Simulation summary

At the HSE06 hybrid DFT level, SnAuAg [R-3m, No. 166] shows a density of states N(E) averaged over approximately E_F ± 0.2 eV of 0.269 states/eV per atom.

According to r2SCAN+D3(BJ)-ATM, Rh5Ag2 [I4/mmm, No. 139] (+3% uniaxial strain along [001], other dimensions held) has a density of states N(E) averaged over approximately E_F ± 0.2 eV of 1.134 states/eV per atom, a total energy per atom referenced to zero strain of 10.39 meV atom⁻¹ and a longitudinal stress in uniaxial tension (+) or compression (−) of 7.249 GPa.

According to rMS-RPBEl, ZnRhSr [P4/nmm, No. 129] has a density of states N(E) averaged over approximately E_F ± 0.2 eV of 0.499 states/eV per atom.

At the r2SCAN+rVV10 level, Pt3Se4Te2 [P3m1, No. 156] (+1.6% uniaxial strain along [11-20], other dimensions held) shows a density of states N(E) averaged over approximately E_F ± 0.2 eV of 0.300 states/eV per atom.

At the DFT-LDA level, AgRh2MgB [P4/mmm, No. 123] shows a density of states N(E) averaged over approximately E_F ± 0.2 eV of 0.185 states/eV per atom.

At the HSE06 hybrid DFT level, FeCo2MnN [P4/mmm, No. 123] shows a density of states N(E) averaged over approximately E_F ± 0.2 eV of 0.063 states/eV per atom, a spin polarization near the Fermi level of 64.40 % and a largest atomic spin magnetic moment of 3.682 μ_B.

At the DFT (PBEsol) level, AlPt2TiLa [I-4m2, No. 119] (on the lattice of SrTiPt2Al) shows a density of states N(E) averaged over approximately E_F ± 0.2 eV of 1.056 states/eV per atom, an unscreened plasma energy averaged over polarisation directions of 2.887 eV, a free-carrier plasma energy in the ab plane of 3.340 eV, a free-carrier plasma energy in the c direction of 1.640 eV, a directionally averaged resistivity–mean free path product of 17.00 10⁻¹⁶ Ω m² and a resistivity–mean free path product in the basal plane of 12.97 10⁻¹⁶ Ω m².

At the HISS level, ditantalum silicide (Ta2Si) [I4/mcm, No. 140] (-1.2% uniaxial strain along [100]) shows a density of states N(E) averaged over approximately E_F ± 0.2 eV of 0.342 states/eV per atom, a total energy per atom referenced to zero strain of 2.034 meV atom⁻¹ and a longitudinal stress in uniaxial tension (+) or compression (−) of -3.221 GPa.